{"compound": "H-covered AlN(000-1)", "system": "reaction AlCH3(g) → AlCH3* (adsorption of a growth species), three in four outer atoms covered by H, A = 1.00 nm²", "method": "r2SCAN+rVV10", "remark": "includes a rearrangement of the surface; charges from the smooth valence density", "Bader charge of the adsorbed Al atom [e]": 0.92, "Bader charge of the adsorbed C atom [e]": -0.64}